First-principles data

ωB97M-V//ωB97X-D3(BJ) predicts that gaseous MnMe2⁻ (anion of: dimethylmanganese) has a ground-state spin multiplicity of 5.
ωB97M-V//ωB97X-D3(BJ) gives gaseous SnF(NH2)2⁺ (cation of: diamidofluorotin) a ground-state spin multiplicity of 1.
ωB97M-V//PBE0-D3(BJ) gives gaseous V(NHtBu)4 a ground-state spin multiplicity of 2.
ωB97M-V//ωB97X-D3(BJ) gives gaseous ZrHCl2⁺ (cation of: dichlorohydridozirconium) a ground-state spin multiplicity of 1.
ωB97M-V//PBE0-D3(BJ) predicts that gaseous Ni(acac)2 (acac: acetylacetonato) (remark: spin-contaminated; a ground state's spin is unsure) has a ground-state spin multiplicity of 1.
ωB97M-V//ωB97X-D3(BJ) gives gaseous NbFCl3⁺ (cation of: trichlorofluoroniobium) a ground-state spin multiplicity of 1.
ωB97M-V//ωB97X-D3(BJ) predicts that gaseous TaMeCl⁺ (cation of: chloro(methyl)tantalum) has a ground-state spin multiplicity of 3.
ωB97M-V//PBE0-D3(BJ) gives gaseous Fe(C2H4)(CO)4 a ground-state spin multiplicity of 1.
ωB97M-V//PBE0-D3(BJ) predicts that gaseous ZrH3 has a ground-state spin multiplicity of 2.
ωB97M-V//ωB97X-D3(BJ) predicts that gaseous RuOF3⁻ (anion of: trifluorooxoruthenium) (remark: a ground state's spin is unsure) has a ground-state spin multiplicity of 1.
ωB97M-V//ωB97X-D3(BJ) predicts that gaseous Pd(OAc)2⁺ (cation of: bis(acetato)palladium) has a ground-state spin multiplicity of 2.
ωB97M-V//ωB97X-D3(BJ) gives gaseous HfF2(OH)⁻ (anion of: difluoro(hydroxo)hafnium) a ground-state spin multiplicity of 1.
ωB97M-V//ωB97X-D3(BJ) gives gaseous CrOCl2⁺ (cation of: dichlorooxochromium) a ground-state spin multiplicity of 2.
ωB97M-V//ωB97X-D3(BJ) predicts that gaseous MoS (name: molybdenum monosulfide) has a ground-state spin multiplicity of 5.
ωB97M-V//ωB97X-D3(BJ) gives gaseous RuHF2⁺ (cation of: difluorohydridoruthenium) a ground-state spin multiplicity of 3.
ωB97M-V//ωB97X-D3(BJ) predicts that gaseous WHCl3⁺ (cation of: trichlorohydridotungsten) has a ground-state spin multiplicity of 2.
ωB97M-V//PBE0-D3(BJ) gives gaseous BiI (remark: spin-orbit coupling is treated only roughly) a ground-state spin multiplicity of 3.
ωB97M-V//ωB97X-D3(BJ) predicts that gaseous AlH(SMe)⁻ (anion of: hydrido(methanethiolato)aluminium) has a ground-state spin multiplicity of 1.
ωB97M-V//PBE0-D3(BJ) gives gaseous IrCp(vtms)(CO) (vtms: vinyltrimethylsilane) a ground-state spin multiplicity of 1.
ωB97M-V//ωB97X-D3(BJ) predicts that gaseous Ir(N(CH3)2)F5 (remark: spin-contaminated) has a ground-state spin multiplicity of 2.
ωB97M-V//ωB97X-D3(BJ) gives gaseous TiF⁺ (cation of: titanium monofluoride) a ground-state spin multiplicity of 3.
ωB97M-V//PBE0-D3(BJ) gives gaseous IrCp(CO)(OH2) a ground-state spin multiplicity of 1.
ωB97M-V//ωB97X-D3(BJ) predicts that gaseous MnBr(CO)3⁺ (cation of: bromotricarbonylmanganese) has a ground-state spin multiplicity of 6.
ωB97M-V//ωB97X-D3(BJ) predicts that gaseous LaS⁺ (cation of: lanthanum monosulfide) has a ground-state spin multiplicity of 1.